Relaxed structures from a DFT study of Sc(MeCp)3 adsorbed on Al/Sc-terminated Al3Sc(111) precovered with 2.0 (MeCp) per nm²

They can include metastable forms and reference structures, such as a clean host or a free molecule. Learned potentials proposed many of the starting structures, and made any amorphous part.

A slab (Al84C42H49Sc29), relaxed in rev-vdW-DF2 with the first 56 atoms held:
204
Lattice="15.3199 0 0 -7.66 13.2674 0 0 0 30" pbc="T T F"
Sc 0 0 6
Al 7.66 0 6
Al 2.736 0.948 6
Al 10.396 0.948 6
Sc 5.471 1.895 6
Al 13.131 1.895 6
Al 0.547 2.843 6
Al 8.207 2.843 6
Al 3.283 3.791 6
Sc 10.943 3.791 6
Al -1.641 4.738 6
Al 6.019 4.738 6
Sc 1.094 5.686 6
Al 8.754 5.686 6
Al -3.83 6.634 6
Al 3.83 6.634 6
Al -1.094 7.581 6
Sc 6.566 7.581 6
Al 1.641 8.529 6
Al 9.301 8.529 6
Sc -3.283 9.477 6
Al 4.377 9.477 6
Al -0.547 10.424 6
Al 7.113 10.424 6
Al -5.471 11.372 6
Sc 2.189 11.372 6
Al -2.736 12.32 6
Al 4.924 12.32 6
Al 6.019 0.316 8.364
Al 13.678 0.316 8.364
Al 1.094 1.264 8.364
Sc 8.754 1.264 8.364
Al 3.83 2.211 8.364
Al 11.49 2.211 8.364
Sc -1.094 3.159 8.364
Al 6.566 3.159 8.364
Al 1.641 4.107 8.364
Al 9.301 4.107 8.364
Sc 4.377 5.054 8.364
Al 12.037 5.054 8.364
Al -0.547 6.002 8.364
Al 7.113 6.002 8.364
Al 2.189 6.95 8.364
Sc 9.848 6.95 8.364
Al -2.736 7.897 8.364
Al 4.924 7.897 8.364
Sc 0 8.845 8.364
Al 7.66 8.845 8.364
Al -4.924 9.793 8.364
Al 2.736 9.793 8.364
Al -2.189 10.74 8.364
Sc 5.471 10.74 8.364
Al 0.547 11.688 8.364
Al 8.207 11.688 8.364
Sc -4.377 12.636 8.364
Al 3.283 12.636 8.364
Sc 12.054 0.618 10.681
Sc 2.169 2.539 10.709
Sc 7.648 4.429 10.694
Sc -2.177 6.325 10.671
Sc 3.272 8.21 10.707
Sc 8.766 10.098 10.734
Sc -1.076 12.023 10.738
Al 6.551 11.982 10.74
Al -5.976 12.965 10.746
Al 4.384 0.677 10.791
Al -0.581 1.639 10.767
Al 7.103 1.622 10.812
Al 9.887 2.553 10.779
Al 4.918 3.477 10.831
Al -0.04 4.403 10.77
Al 2.776 5.364 10.774
Al 10.406 5.36 10.838
Al 5.484 6.365 10.797
Al 8.203 7.243 10.847
Al 0.526 7.318 10.775
Al -4.347 8.202 10.828
Al -1.66 9.165 10.81
Al 6.023 9.156 10.836
Al 1.114 10.119 10.822
Al -3.82 11.053 10.835
Al 3.823 11.055 10.815
Al 1.681 12.963 10.826
Al 12.554 3.479 10.858
Sc -0.005 0.043 13.03
Al 7.737 0.134 13.025
Al 5.965 4.847 13.03
Al -2.788 12.447 13.046
Al 10.465 1.131 13.114
Al 8.426 2.915 13.094
Sc 1.072 5.687 13.079
Al 9.367 8.427 13.057
Al 4.397 9.538 13.098
Al -0.52 10.344 13.057
Al 7.084 10.529 13.126
Al -5.521 11.493 13.095
Al 4.991 12.324 13.092
Al 2.715 0.946 13.166
Al 0.518 2.863 13.223
Al 3.246 3.86 13.157
Al -1.666 4.735 13.163
Al 8.858 5.635 13.176
Al 3.794 6.606 13.164
Al 11.487 6.581 13.161
Al -1.087 7.574 13.155
Al 1.598 8.492 13.179
Al 13.126 1.918 13.278
Sc 5.517 1.984 13.61
Sc -3.308 9.575 13.641
Sc 2.204 11.431 13.608
Sc 6.572 7.63 13.704
Sc 11.029 3.825 14.364
H 7.289 3.884 15.468
H -3.578 12.229 15.529
C 6.545 3.099 15.594
C -3.48 11.153 15.625
H 9.838 0.612 15.712
H 7.83 1.284 15.713
C 6.838 1.719 15.734
H 8.081 9.596 15.731
C -4.575 10.261 15.73
H -5.619 10.562 15.735
C 0.974 11.988 15.708
H -0.047 12.357 15.679
C 2.145 12.794 15.743
C 5.14 3.26 15.781
H 4.602 4.204 15.805
H -1.986 4.703 15.823
H 0.097 5.713 15.779
C 7.416 8.741 15.786
C -2.289 10.406 15.824
H 12.509 0.166 15.908
H -0.452 2.828 15.916
H 1.775 5.146 15.914
H 8.805 6.986 15.884
C 7.792 7.376 15.891
H 3.322 7.558 15.869
C 6.002 8.811 15.898
H 5.428 9.73 15.934
H 0.734 9.767 15.924
C 1.382 10.636 15.856
H -1.285 10.808 15.902
C 3.275 11.958 15.937
C 5.625 1.037 15.999
C 4.567 1.988 16.046
H 2.455 2.451 16.043
C -4.058 8.969 16.01
C 2.794 10.618 15.975
H 11.231 6.374 16.079
C 6.607 6.616 16.064
C 5.494 7.5 16.093
H -0.685 8.138 16.096
C -2.64 9.051 16.078
H 5.447 11.777 16.055
H -4.671 8.103 16.235
H 3.389 9.733 16.174
H 2.813 0.733 16.302
C 12.379 4.47 16.308
C 11.227 5.318 16.313
H 6.55 5.55 16.258
H -2.01 6.991 16.314
H -2.118 13.254 16.257
C 4.63 12.449 16.352
C 3.164 1.754 16.515
C 0.879 5.421 16.508
H 3.963 6.051 16.541
C 4.105 7.14 16.525
C -1.677 8.008 16.555
H 12.518 2.234 16.683
C 11.93 3.152 16.709
C 10.11 4.551 16.711
C -0.17 3.068 16.943
H 9.103 4.93 16.88
C 10.537 3.231 17.004
H 1.135 6.309 17.105
H 8.696 2.171 17.445
C 0.456 4.273 17.371
H 3.917 7.513 17.549
H 4.667 12.553 17.454
H 3.095 1.907 17.607
H 10.179 1.215 17.718
H -1.55 8.075 17.651
C 9.743 2.221 17.771
H 14.541 1.224 18.059
C -0.342 2.222 18.071
Sc -1.779 4.181 18.452
H -3.525 6.78 18.718
H 9.725 2.508 18.838
C 0.65 4.167 18.775
C 0.161 2.902 19.207
H 10.557 4.501 19.404
H 1.11 4.926 19.405
C -3.127 6.017 19.383
C 11.542 4.811 19.745
C -1.865 6.041 20.033
H -1.121 6.832 19.964
H 0.186 2.518 20.225
H 11.511 2.102 20.625
C 12.386 4.085 20.634
C -1.757 4.858 20.812
C 12.071 2.775 21.293
H -0.908 4.576 21.431
H 12.985 2.254 21.612
H 11.45 2.927 22.19

A slab (Al84C42H49Sc29), relaxed in rev-vdW-DF2 with the first 56 atoms held:
204
Lattice="15.3199 0 0 -7.66 13.2674 0 0 0 30" pbc="T T F"
Sc 0 0 6
Al 7.66 0 6
Al 2.736 0.948 6
Al 10.396 0.948 6
Sc 5.471 1.895 6
Al 13.131 1.895 6
Al 0.547 2.843 6
Al 8.207 2.843 6
Al 3.283 3.791 6
Sc 10.943 3.791 6
Al -1.641 4.738 6
Al 6.019 4.738 6
Sc 1.094 5.686 6
Al 8.754 5.686 6
Al -3.83 6.634 6
Al 3.83 6.634 6
Al -1.094 7.581 6
Sc 6.566 7.581 6
Al 1.641 8.529 6
Al 9.301 8.529 6
Sc -3.283 9.477 6
Al 4.377 9.477 6
Al -0.547 10.424 6
Al 7.113 10.424 6
Al -5.471 11.372 6
Sc 2.189 11.372 6
Al -2.736 12.32 6
Al 4.924 12.32 6
Al 6.019 0.316 8.364
Al 13.678 0.316 8.364
Al 1.094 1.264 8.364
Sc 8.754 1.264 8.364
Al 3.83 2.211 8.364
Al 11.49 2.211 8.364
Sc -1.094 3.159 8.364
Al 6.566 3.159 8.364
Al 1.641 4.107 8.364
Al 9.301 4.107 8.364
Sc 4.377 5.054 8.364
Al 12.037 5.054 8.364
Al -0.547 6.002 8.364
Al 7.113 6.002 8.364
Al 2.189 6.95 8.364
Sc 9.848 6.95 8.364
Al -2.736 7.897 8.364
Al 4.924 7.897 8.364
Sc 0 8.845 8.364
Al 7.66 8.845 8.364
Al -4.924 9.793 8.364
Al 2.736 9.793 8.364
Al -2.189 10.74 8.364
Sc 5.471 10.74 8.364
Al 0.547 11.688 8.364
Al 8.207 11.688 8.364
Sc -4.377 12.636 8.364
Al 3.283 12.636 8.364
Sc 12.022 0.636 10.697
Sc 2.206 2.545 10.695
Sc 7.672 4.433 10.714
Al 2.777 5.383 10.746
Sc -2.171 6.307 10.702
Sc 3.29 8.233 10.72
Sc 8.761 10.105 10.674
Sc -1.112 12.006 10.714
Al 1.619 12.98 10.742
Al 4.357 0.641 10.85
Al 7.076 1.573 10.787
Al 9.853 2.535 10.816
Al 4.938 3.466 10.824
Al 12.592 3.459 10.842
Al -0.026 4.361 10.777
Al 10.419 5.364 10.8
Al 5.479 6.342 10.826
Al 0.54 7.304 10.755
Al 8.182 7.29 10.79
Al -4.344 8.234 10.799
Al -1.653 9.168 10.845
Al 1.069 10.084 10.763
Al -3.845 11.046 10.846
Al 3.901 11.061 10.782
Al 6.583 12.047 10.828
Al -6.041 12.952 10.802
Al -0.523 1.556 10.855
Al 6.034 9.18 10.859
Al 8.152 2.752 13.038
Sc 1.096 5.693 13.038
Al 8.79 5.788 13.029
Al 9.361 8.518 13.016
Sc 2.199 11.376 13.047
Al 2.568 0.884 13.103
Al 10.339 0.879 13.07
Al 13.222 1.867 13.147
Al 3.249 3.886 13.086
Al -1.582 4.711 13.149
Al 5.966 4.761 13.096
Al 3.8 6.602 13.136
Al 11.463 6.657 13.065
Al 7.112 10.576 13.111
Al -2.831 12.329 13.095
Al 0.046 13.261 13.148
Al -1.011 7.568 13.154
Al 4.376 9.58 13.177
Al -0.466 10.413 13.158
Al -5.55 11.446 13.168
Al 0.551 2.84 13.273
Al 1.648 8.538 13.256
Al 4.93 12.361 13.267
Sc 10.903 3.803 13.535
Sc 5.424 1.888 13.646
Sc 6.552 7.603 13.656
Sc -3.219 9.473 13.729
Sc 15.259 0.045 14.284
H 9.195 1.947 15.546
H 2.912 2.101 15.557
C 9.895 2.776 15.591
H 11.856 1.728 15.723
C 3.99 2.015 15.668
C 11.306 2.663 15.713
C 9.567 4.155 15.668
H 8.562 4.568 15.67
H 8.218 9.307 15.699
C 4.721 0.806 15.836
C 4.902 3.094 15.792
H 4.634 4.147 15.788
C 7.718 7.141 15.841
C 7.462 8.533 15.775
H -1.341 3.583 15.918
C 11.854 3.962 15.925
C 10.774 4.88 15.871
H 8.698 6.677 15.862
C -2.934 8.223 15.948
C 6.057 8.724 15.884
C -4.223 8.823 15.93
H 5.544 9.682 15.925
H -0.272 12.65 15.864
H -3.376 13.08 15.875
C 6.191 2.545 16.027
C 6.473 6.476 15.976
H -2.719 7.159 16.004
C 5.437 7.452 16.025
H 3.326 7.947 15.995
H -0.095 8.135 16
H 10.149 8.295 15.955
C -1.956 9.249 16.037
C -4.045 10.23 15.964
C -2.648 10.488 16.003
H -4.832 10.978 15.993
C 6.083 1.128 16.087
H 6.335 5.409 16.13
H 10.848 5.949 16.051
H 3.662 6.209 16.091
H 0.111 9.896 16.077
H -2.17 11.456 16.11
H 5.742 11.94 16.11
H 7.098 3.104 16.241
H -1.76 5.279 16.182
H 0.948 3.122 16.264
H 8.294 11.021 16.333
C -2.074 4.247 16.395
C 4.014 7.199 16.42
C -0.521 9.061 16.419
C 7.978 12.055 16.385
C 6.622 12.51 16.421
H 3.56 13.12 16.459
C -6.493 13.174 16.549
C 7.147 0.189 16.578
C 14.331 0.678 16.616
H 13.49 1.365 16.584
H 3.43 10.484 16.568
H -5.41 13.144 16.639
C 0.377 1.07 16.723
H 8.083 0.723 16.794
C 0.871 2.43 17.122
H -2.007 4.101 17.491
H 3.913 7.235 17.52
H -0.439 9.003 17.52
H -0.836 12.977 17.518
C 3.603 13.04 17.547
H 1.867 2.366 17.582
C 3.282 10.465 17.659
H 0.184 2.891 17.847
H 2.248 10.123 17.838
H 3.951 9.7 18.084
H 11.461 1.896 18.235
C 3.501 11.818 18.263
C 11.389 0.838 18.48
Sc 5.776 12.758 18.744
H 8.313 10.914 18.913
H 1.142 0.285 19.163
C 7.785 11.604 19.567
C 3.581 12.132 19.645
C -7.279 12.992 19.699
C 11.375 0.275 19.78
H -0.251 2.389 20.355
C 6.716 11.276 20.442
H 3.528 11.413 20.46
H 6.279 10.288 20.579
C 14.805 0.264 20.664
H 11.438 0.827 20.715
C -0.548 1.684 21.145
C 6.336 12.461 21.125
H 13.772 1.972 21.502
H 5.545 12.544 21.867
H 0.151 1.827 21.985

A slab (Al84C42H49Sc29), relaxed in rev-vdW-DF2 with the first 56 atoms held:
204
Lattice="15.3199 0 0 -7.66 13.2674 0 0 0 30" pbc="T T F"
Sc 0 0 6
Al 7.66 0 6
Al 2.736 0.948 6
Al 10.396 0.948 6
Sc 5.471 1.895 6
Al 13.131 1.895 6
Al 0.547 2.843 6
Al 8.207 2.843 6
Al 3.283 3.791 6
Sc 10.943 3.791 6
Al -1.641 4.738 6
Al 6.019 4.738 6
Sc 1.094 5.686 6
Al 8.754 5.686 6
Al -3.83 6.634 6
Al 3.83 6.634 6
Al -1.094 7.581 6
Sc 6.566 7.581 6
Al 1.641 8.529 6
Al 9.301 8.529 6
Sc -3.283 9.477 6
Al 4.377 9.477 6
Al -0.547 10.424 6
Al 7.113 10.424 6
Al -5.471 11.372 6
Sc 2.189 11.372 6
Al -2.736 12.32 6
Al 4.924 12.32 6
Al 6.019 0.316 8.364
Al 13.678 0.316 8.364
Al 1.094 1.264 8.364
Sc 8.754 1.264 8.364
Al 3.83 2.211 8.364
Al 11.49 2.211 8.364
Sc -1.094 3.159 8.364
Al 6.566 3.159 8.364
Al 1.641 4.107 8.364
Al 9.301 4.107 8.364
Sc 4.377 5.054 8.364
Al 12.037 5.054 8.364
Al -0.547 6.002 8.364
Al 7.113 6.002 8.364
Al 2.189 6.95 8.364
Sc 9.848 6.95 8.364
Al -2.736 7.897 8.364
Al 4.924 7.897 8.364
Sc 0 8.845 8.364
Al 7.66 8.845 8.364
Al -4.924 9.793 8.364
Al 2.736 9.793 8.364
Al -2.189 10.74 8.364
Sc 5.471 10.74 8.364
Al 0.547 11.688 8.364
Al 8.207 11.688 8.364
Sc -4.377 12.636 8.364
Al 3.283 12.636 8.364
Sc 12.022 0.635 10.697
Sc 2.205 2.543 10.696
Sc 7.672 4.431 10.713
Al 2.776 5.381 10.746
Sc -2.17 6.306 10.702
Sc 3.29 8.231 10.72
Sc 8.76 10.103 10.675
Sc -1.112 12.004 10.715
Al 1.618 12.978 10.741
Al 7.075 1.571 10.787
Al 9.853 2.534 10.817
Al 4.936 3.463 10.822
Al 12.593 3.457 10.844
Al -0.026 4.359 10.778
Al 10.421 5.361 10.798
Al 5.479 6.339 10.825
Al 0.541 7.303 10.755
Al 8.182 7.287 10.79
Al -4.342 8.231 10.799
Al -1.652 9.166 10.844
Al 1.068 10.083 10.763
Al -3.846 11.044 10.846
Al 3.901 11.06 10.782
Al 6.583 12.046 10.828
Al -6.042 12.949 10.802
Al 4.356 0.639 10.851
Al -0.523 1.555 10.855
Al 6.034 9.178 10.857
Al 8.149 2.751 13.04
Sc 1.095 5.69 13.039
Al 8.795 5.78 13.025
Al 9.363 8.514 13.012
Sc 2.199 11.373 13.046
Al 2.562 0.88 13.105
Al 10.338 0.876 13.068
Al 13.225 1.86 13.148
Al 3.248 3.883 13.085
Al 5.964 4.753 13.092
Al 3.799 6.598 13.133
Al 11.464 6.65 13.064
Al 7.112 10.575 13.111
Al -2.832 12.324 13.096
Al 0.044 13.259 13.149
Al -1.583 4.708 13.152
Al -1.01 7.566 13.153
Al 4.377 9.577 13.176
Al -0.466 10.41 13.158
Al -5.552 11.443 13.171
Al 0.55 2.834 13.279
Al 1.649 8.536 13.257
Al 4.931 12.359 13.265
Sc 10.904 3.796 13.539
Sc 5.419 1.883 13.646
Sc 6.556 7.595 13.641
Sc -3.22 9.468 13.728
Sc 15.257 0.036 14.303
H 9.189 1.935 15.544
H 2.901 2.109 15.554
C 9.892 2.762 15.591
H 11.849 1.706 15.718
C 3.978 2.016 15.666
C 11.303 2.643 15.711
C 9.569 4.141 15.675
H 8.566 4.557 15.678
H 8.229 9.289 15.685
C 4.702 0.802 15.832
C 4.897 3.089 15.793
H 4.636 4.143 15.79
H 8.714 6.66 15.838
C 7.733 7.121 15.82
C 7.475 8.513 15.76
H -1.339 3.561 15.916
C 11.856 3.939 15.93
C 10.778 4.86 15.881
C -2.923 8.211 15.941
H 10.16 8.252 15.945
C 6.07 8.702 15.875
C -4.22 8.793 15.924
H 5.556 9.659 15.92
H -0.302 12.628 15.861
H -3.402 13.079 15.869
C 6.182 2.531 16.028
C 6.489 6.455 15.956
H -2.692 7.15 15.992
C 5.452 7.428 16.012
H 3.337 7.91 15.983
H -0.08 8.168 15.994
C -1.959 9.25 16.037
C -4.062 10.202 15.965
C -2.669 10.48 16.009
H -4.86 10.938 15.995
C 6.066 1.115 16.085
H 6.353 5.387 16.107
H 10.858 5.929 16.064
H 3.685 6.175 16.087
H 0.096 9.931 16.088
H -2.206 11.454 16.122
H 5.728 11.923 16.105
H 7.094 3.084 16.243
H -1.76 5.255 16.2
H 0.912 3.108 16.299
C -2.073 4.22 16.402
C 4.03 7.169 16.41
C -0.522 9.082 16.421
H 8.273 10.998 16.353
C 7.96 12.033 16.403
C 6.605 12.491 16.427
H 3.538 13.079 16.413
H 3.425 10.44 16.497
C 7.126 0.171 16.574
C 14.315 0.658 16.625
H 13.475 1.347 16.587
C -6.51 13.15 16.579
C 0.362 1.047 16.745
H -5.427 13.118 16.679
H 8.066 0.699 16.784
C 0.858 2.405 17.149
H -2.005 4.061 17.496
H 3.931 7.209 17.511
H -0.442 9.014 17.521
H -0.856 12.964 17.517
C 3.564 12.99 17.5
H 1.865 2.339 17.585
C 3.282 10.408 17.589
H 2.259 10.037 17.77
H 0.186 2.854 17.896
H 3.973 9.658 18.005
H 11.379 1.843 18.212
C 3.467 11.761 18.204
C 11.319 0.781 18.446
Sc 5.72 12.731 18.733
H 8.358 11.025 18.942
H 1.031 0.413 19.234
C 7.773 11.674 19.589
C 3.519 12.063 19.59
C 11.289 0.206 19.739
C -7.373 13.072 19.742
H -0.577 2.423 20.388
H 3.461 11.335 20.397
C 6.702 11.275 20.432
H 6.32 10.262 20.547
C 14.658 0.281 20.691
H 11.327 0.751 20.68
C 6.24 12.428 21.12
C -0.788 1.692 21.183
H 13.526 1.897 21.577
H 5.428 12.457 21.843
H -0.071 1.888 21.997

A slab (Al84C42H49Sc29), relaxed in rev-vdW-DF2 with the first 56 atoms held:
204
Lattice="15.3199 0 0 -7.66 13.2674 0 0 0 30" pbc="T T F"
Sc 0 0 6
Al 7.66 0 6
Al 2.736 0.948 6
Al 10.396 0.948 6
Sc 5.471 1.895 6
Al 13.131 1.895 6
Al 0.547 2.843 6
Al 8.207 2.843 6
Al 3.283 3.791 6
Sc 10.943 3.791 6
Al -1.641 4.738 6
Al 6.019 4.738 6
Sc 1.094 5.686 6
Al 8.754 5.686 6
Al -3.83 6.634 6
Al 3.83 6.634 6
Al -1.094 7.581 6
Sc 6.566 7.581 6
Al 1.641 8.529 6
Al 9.301 8.529 6
Sc -3.283 9.477 6
Al 4.377 9.477 6
Al -0.547 10.424 6
Al 7.113 10.424 6
Al -5.471 11.372 6
Sc 2.189 11.372 6
Al -2.736 12.32 6
Al 4.924 12.32 6
Al 6.019 0.316 8.364
Al 13.678 0.316 8.364
Al 1.094 1.264 8.364
Sc 8.754 1.264 8.364
Al 3.83 2.211 8.364
Al 11.49 2.211 8.364
Sc -1.094 3.159 8.364
Al 6.566 3.159 8.364
Al 1.641 4.107 8.364
Al 9.301 4.107 8.364
Sc 4.377 5.054 8.364
Al 12.037 5.054 8.364
Al -0.547 6.002 8.364
Al 7.113 6.002 8.364
Al 2.189 6.95 8.364
Sc 9.848 6.95 8.364
Al -2.736 7.897 8.364
Al 4.924 7.897 8.364
Sc 0 8.845 8.364
Al 7.66 8.845 8.364
Al -4.924 9.793 8.364
Al 2.736 9.793 8.364
Al -2.189 10.74 8.364
Sc 5.471 10.74 8.364
Al 0.547 11.688 8.364
Al 8.207 11.688 8.364
Sc -4.377 12.636 8.364
Al 3.283 12.636 8.364
Sc 12.059 0.643 10.689
Sc 2.181 2.526 10.713
Sc 7.676 4.404 10.728
Al 2.77 5.351 10.742
Sc -2.171 6.34 10.726
Sc 3.29 8.199 10.697
Sc 8.736 10.121 10.7
Sc -1.104 12.017 10.678
Al 4.381 0.65 10.827
Al -0.553 1.608 10.751
Al 7.111 1.559 10.84
Al 9.883 2.505 10.837
Al 4.925 3.449 10.799
Al 12.576 3.486 10.835
Al -0.027 4.392 10.768
Al 10.414 5.341 10.791
Al 5.489 6.329 10.811
Al 0.554 7.328 10.763
Al 8.196 7.279 10.809
Al -4.372 8.232 10.816
Al 6 9.161 10.845
Al 1.128 10.136 10.841
Al -3.828 11.029 10.797
Al 3.807 11.075 10.841
Al 6.515 11.97 10.769
Al -5.967 12.948 10.764
Al 1.671 12.935 10.794
Al -1.632 9.19 10.857
Sc 15.315 0.001 13.039
Al 5.943 4.718 13.047
Sc 1.104 5.685 13.044
Al 11.425 6.628 13.025
Al -2.807 12.293 13.031
Al 13.207 1.884 13.104
Al 8.275 2.729 13.07
Al 3.271 3.839 13.143
Al 8.805 5.739 13.061
Al 3.769 6.57 13.064
Al -0.962 7.593 13.124
Al 9.311 8.502 13.087
Al 4.288 9.587 13.132
Al -0.425 10.46 13.119
Al 7.062 10.489 13.148
Al -5.487 11.421 13.147
Al 0.148 13.161 13.095
Al 10.385 0.79 13.169
Al 2.687 0.904 13.168
Al -1.559 4.727 13.187
Al 0.548 2.843 13.272
Al 1.67 8.55 13.262
Al 4.896 12.325 13.284
Sc 5.473 1.886 13.624
Sc 6.545 7.592 13.58
Sc -3.269 9.456 13.641
Sc 10.985 3.776 13.673
Sc 2.183 11.292 14.359
H 5.028 5.605 15.606
C 5.665 6.483 15.646
H -2.408 7.127 15.646
H 4.159 8.132 15.634
H -1.339 12.873 15.601
C 5.943 0.616 15.704
C 5.202 7.827 15.679
C -2.778 8.143 15.718
C 4.585 1.014 15.849
C 6.748 1.781 15.784
H 7.832 1.793 15.776
C 7.075 6.509 15.811
C -1.975 9.309 15.79
H -0.892 9.32 15.758
H 9.082 10.559 15.806
H 5.488 10.682 15.788
H 3.723 0.351 15.906
H 13.39 1.472 15.946
C 10.728 2.62 15.918
H 8.706 3.598 15.893
C 9.787 3.688 15.862
C 11.892 4.587 15.941
C 10.511 4.906 15.881
H 7.729 5.644 15.888
H 10.08 5.901 15.916
H 10.339 7.869 15.923
C -4.133 8.541 15.861
C 6.312 8.687 15.927
H 10.489 1.561 15.96
C 4.542 2.422 16.029
C 5.885 2.893 15.963
H -1.133 3.052 16.048
C 12.035 3.173 15.998
C 7.466 7.865 15.972
C -4.177 9.949 16.037
C -2.841 10.42 15.968
H 2.407 2.744 16.109
H 6.201 3.916 16.147
H 3.355 4.245 16.125
H -2.602 5.282 16.06
H 1.131 9.089 16.085
H -2.555 11.454 16.138
H 8.464 8.224 16.201
H -0.366 11.347 16.248
H 7.186 10.635 16.279
C 13.307 2.479 16.379
H -0.158 6.686 16.433
H 2.435 7.174 16.352
C 1.461 10.073 16.428
C 6.227 10.112 16.37
C 0.707 11.284 16.366
H -5.163 11.833 16.398
C 3.341 3.2 16.473
C -5.367 10.755 16.45
H 4.832 12.772 16.476
C 1.591 12.365 16.594
H 8.955 0.14 16.684
H 3.684 9.768 16.715
C 2.832 10.441 16.702
C 2.894 11.861 16.828
C 4.084 12.655 17.275
C 2.346 7.148 17.44
H 5.93 10.155 17.435
H 13.362 2.378 17.478
C -0.154 6.446 17.509
H -5.656 10.514 17.489
H 11.445 0.392 17.602
H 3.297 3.226 17.576
H -0.323 5.359 17.599
H -1.016 6.948 17.976
C 1.152 6.826 18.139
H 4.585 12.158 18.121
H 4.418 7.616 18.155
C 3.381 7.377 18.387
H -1.141 11.94 18.521
H -1.677 10.249 18.619
Sc 1.741 9.181 18.747
H 1.443 12.325 19.072
C -1.237 11.078 19.196
C 1.454 6.866 19.526
C 2.828 7.198 19.678
C 1.3 11.441 19.685
C 0.084 10.723 19.812
H -1.963 11.347 19.98
H 0.754 6.654 20.332
C 2.288 10.817 20.494
H 3.369 7.28 20.618
H 3.32 11.146 20.613
C 0.333 9.635 20.697
H -0.405 8.902 21.018
C 1.683 9.708 21.134
H 2.164 9.028 21.832
